{"formula": "PbF3", "sg": "Fm-3m", "xc": "MS2", "remark": "doubtful: it includes the strain energy of another functional's geometry", "ΔE_f [eV per atom]": -2.1}